DFT results

RPBE//r2SCAN+rVV10 gives the reaction O(surface) + 2 HCl(g) → 2 Cl(surface) + H2O(g) on initially pristine α-quartz SiO2(0001) siloxane surface in which 7.0 oxygen atoms per nm² have each been exchanged for 2 Cl (surface unit cell of 1.44 nm²) (remark: not checked against measurements; a rebuilt layer, which a real surface needn't reach) an average ΔE of reaction over the coverage range from zero to the present coverage of 0.28 eV and an average reaction energy from 4.9 per nm² to this coverage of 0.23 eV.
r2SCAN+rVV10//rev-vdW-DF2 gives Al/Ir-terminated IrAl(110) with adsorbed Ir(CH2CHCH) (remark: the same calculation in rev-vdW-DF2 missed its lab check) an energy of formation from Ir(s), CH4(g) and H2(g) of 3.84 eV.
r²SCAN predicts that Ca2Hg in Pnma (axes b < a < c) has a lattice constant a of 7.745 angstrom, a unit-cell edge length b of 4.903 angstrom and a lattice constant c of 9.869 angstrom.
r²SCAN predicts that AlN, layered hexagonal, buckling suppressed by constraint, Y dopant on 16.7% of cation sites (epitaxially strained to the (0001) plane of the wurtzite phase at +1% biaxial strain, single Al40Y8N48 SQS) (remark: not checked against measurements) has an energy difference from the wurtzite film, E − E_film(wurtzite) of 340.8 meV per formula unit.
B2GP-PLYP-D3(BJ)//ωB97X-D3(BJ) predicts that the gas-phase dissociative electron attachment e⁻ + Ta(NtBu)(NH2) → Ta(NtBu) + NH2⁻ (remark: not checked against measurements; spin-contaminated) has a thermodynamic threshold energy at 0 K of 3.38 eV.
r²SCAN gives an O vacancy with added S near the interface of amorphous Al2O3 on amorphous InGaZnO4 (1.5 Å into the amorphous InGaZnO4 from interface 1) (remark: one site in one model; one charge is only metastable; the glass itself may hold the carrier; the same calculation in HSE06 missed its lab check) a (+2/+1) charge transition level above the a-InGaZnO4 VBM of 1.52 eV.
r2SCAN ΔSCF on r2SCAN+rVV10 geometries gives a C atom (bonded to N and 3 C; C-N 1.47 Å, C-C 1.53 Å) of gaseous N,N'-di-tert-butylacetamidine (HtBu-amd) (single molecule in vacuum) a binding energy E_b of the carbon 1s level with respect to the vacuum level on a scale anchored to one measured peak of 291.44 eV, a carbon 1s core-electron binding energy shift (ΔCEBE) from C bonded to 4 H in gaseous CH4 of 0.60 eV, a C 1s CLS in the initial-state approximation, relative to C bonded to 4 H in an isolated CH4 molecule of 1.80 eV and a final-state relaxation contribution to the C 1s chemical shift from carbon bonded to 4 hydrogen atoms in the free CH4 molecule of -1.20 eV.
r2SCAN+rVV10//rev-vdW-DF2 predicts that the reaction C2H4* → 2 CH2* on Si-terminated ZrSi2(021) (axes c < a < b) (remark: not checked against measurements) has an energy of reaction with all species adsorbed separately of -0.14 eV.